Calculated properties

* 2D heterostructure MoTeSe/MoxW1−xTe2 (x = 0.5): r²SCAN+rVV10 with HSE06 band edges conduction band offset of MoTeSe with respect to Mo0.5W0.5Te2 -0.468 eV
* 2D heterostructure WS2/MoxW1−xTe2 (x = 0.25): r²SCAN+rVV10 with HSE06 band edges conduction band offset of WS2 with respect to Mo0.25W0.75Te2 -0.174 eV
* 2D heterostructure WS2/Sb2Te2Se: r²SCAN+rVV10 with HSE06 band edges conduction band offset of WS2 with respect to Sb2Te2Se 0.645 eV
* MoSTe on HfSeS: r²SCAN+rVV10 with HSE06 band edges (remark: unreliable, as it has next to no gap) conduction band offset of MoSTe with respect to HfSeS 1.318 eV
* 2D heterostructure MoSe2/PbFI: r²SCAN+rVV10 with HSE06 band edges conduction band offset of MoSe2 with respect to PbFI 0.407 eV
* 2D heterostructure phosphorene/In2Se3-tet: r²SCAN+rVV10 with HSE06 band edges conduction band offset of phosphorene with respect to In2Se3-tet 0.163 eV
* 2D heterostructure PtSeTe/In2Se3-oct: r²SCAN+rVV10 with HSE06 band edges (remark: unreliable, as it has next to no gap) conduction band offset of PtSeTe with respect to In2Se3-oct 1.311 eV
* WTeSe on Mo0.5W0.5Se2: r²SCAN+rVV10 with HSE06 band edges conduction band offset of WTeSe with respect to Mo0.5W0.5Se2 -0.221 eV